{"compound": "Ru segregated at the fcc Cu Σ5 (310)[001] symmetric tilt GB", "system": "substitutional (Cu replaced), solute loading 4.95 atoms per nm²", "method": "r²SCAN + Landauer transport", "remark": "this method missed its lab check on pure metals' clean boundaries; what a magnetic solute adds depends strongly on the functional; the functionals differ on the solute's moment; may not be converged", "AR_↑ [fΩ m²]": 0.860, "specific resistance for spin-down electrons [fΩ m²]": 1.74}
{"compound": "Mn segregated at the fcc Rh Σ5 (210)[001] symmetric tilt GB", "system": "substitutional (Rh replaced), solute loading 1.24 atoms per nm²", "method": "PBEsol + Landauer transport", "remark": "the same calculation in r2SCAN missed its lab check on pure metals' clean boundaries; what a magnetic solute adds depends strongly on the functional; may not be converged", "AR_↑ [fΩ m²]": 0.693, "specific resistance for spin-down electrons [fΩ m²]": 0.735}
{"compound": "Mn at the (11-21)[1-100] symmetric tilt grain boundary in hcp Ru", "system": "substitutional (Ru replaced), solute loading 4.77 atoms per nm²", "method": "LDA + Landauer transport", "remark": "the same calculation in r2SCAN missed its lab check on pure metals' clean boundaries; the functionals differ widely on the added resistance; what a magnetic solute adds depends strongly on the functional; may not be converged", "AR_↑ [fΩ m²]": 0.849, "specific resistance for spin-down electrons [fΩ m²]": 0.990}
{"compound": "Mn segregated to the Σ3 (112)[1-10] coherent twin STGB in body-centred cubic Mo", "system": "substitutional (Mo replaced), solute loading 8.22 atoms per nm²", "method": "PBEsol + Landauer transport", "remark": "the same calculation in r2SCAN missed its lab check on pure metals' clean boundaries; the solute changed the boundary's structure; the functionals differ widely on the added resistance; what a magnetic solute adds depends strongly on the functional; may not be converged", "AR_↑ [fΩ m²]": 1.51, "specific resistance for spin-down electrons [fΩ m²]": 1.60}
{"compound": "Rh(111)/CoSi(001) (fcc/B20) heterointerface", "system": "layers listed bottom to top, 15:5 commensurate supercell, up to 1.6% strain, close-packed directions misaligned by 3° between successive crystals", "method": "PBEsol + Landauer transport", "remark": "the same calculation in r2SCAN missed its lab check on sharp joins of pure metals; an idealized interface; sensitive to the cell, as the crystal has few channels; its magnetic state is unsure", "AR_↑ [fΩ m²]": 34.4, "specific resistance for spin-down electrons [fΩ m²]": 34.4}
{"compound": "Mn_Al at the Σ5(310)[001] STGB in NiAl (CsCl structure)", "system": "areal solute density 1.29 atoms/nm²", "method": "PBEsol + Landauer transport", "remark": "the same calculation in r2SCAN missed its lab check on pure metals' clean boundaries; what a magnetic solute adds depends strongly on the functional; may not be converged", "AR_↑ [fΩ m²]": 1.11, "specific resistance for spin-down electrons [fΩ m²]": 1.27}
{"compound": "Σ17 (410)[001] symmetric tilt grain boundary in CsCl-type RuAl", "method": "PBEsol + Landauer transport", "remark": "the same calculation in r2SCAN missed its lab check on pure metals' clean boundaries; a lower structure may exist", "AR_↑ [fΩ m²]": 2.00, "specific resistance for spin-down electrons [fΩ m²]": 2.03}
{"compound": "manganese replacing silicon at a (112)[1-10] symmetrical tilt boundary in C11b MoSi2", "system": "areal solute density 1.22 atoms/nm²", "method": "LDA + Landauer transport", "remark": "the same calculation in r2SCAN missed its lab check on pure metals' clean boundaries; the functionals differ widely on the added resistance; what a magnetic solute adds depends strongly on the functional; the functionals differ on the solute's moment; may not be converged; sensitive to the cell, as the crystal has few channels", "AR_↑ [fΩ m²]": 101, "specific resistance for spin-down electrons [fΩ m²]": 19.5}